Simulation summary

When Ti on Hf's site next to a vacancy of Hf in HfSiO4 (space group I41/amd) (charge -1, spin 1/2, about C1 symmetry, nucleus: Si with 4 O at 1.61 to 1.69 Å, 1.69 Å from the atom with the most spin) is calculated with r2SCAN on HSE06 geometries (remark: this charge is never the stable one; the isotropic part lacks core polarization), the isotropic ²⁹Si hyperfine coupling a is 33.1 MHz and the axial ²⁹Si hyperfine coupling b (A∥ = a + 2b) is -0.90 MHz. We ran r2SCAN on HSE06 geometries on Ru_i in 4H-SiC (4H polytype, charge +1, spin 1/2, about Cs symmetry, nucleus: Si with 4 C at 1.84 to 1.88 Å, 4.01 Å from the atom with the most spin) (remark: the isotropic part lacks core polarization) and found that its isotropic ²⁹Si hyperfine coupling a is -69.9 MHz and its axial ²⁹Si hyperfine coupling b (A∥ = a + 2b) is -6.02 MHz. When a nearest-neighbor Al_Y–Si_Y pair in cubic Y2O3 (charge 0, spin 1/2, on the Y site with 6 O at a mean 2.28 Å and the Y site with 6 O at a mean 2.28 Å, about C1 symmetry, nucleus: Si with 4 O at 1.66 to 1.69 Å, part of the defect, 3.81 Å from the atom with the most spin) is calculated with PBEsol on HSE06 geometries (remark: this charge is never the stable one; the isotropic part lacks core polarization), the isotropic ²⁹Si hyperfine coupling a is -22.9 MHz and the axial ²⁹Si hyperfine coupling b (A∥ = a + 2b) is -0.57 MHz. We ran r2SCAN on HSE06 geometries on a nearest-neighbor B_Si–Mg_Si pair in β-Si3N4 (charge -2, spin 1/2, about Cs symmetry, nucleus: Si with 4 N at 1.72 to 1.74 Å, 3.36 Å from the atom with the most spin, mean of 2 alike) (remark: the isotropic part lacks core polarization) and found that its isotropic ²⁹Si hyperfine coupling a is 2.17 MHz and its axial ²⁹Si hyperfine coupling b (A∥ = a + 2b) is -0.49 MHz.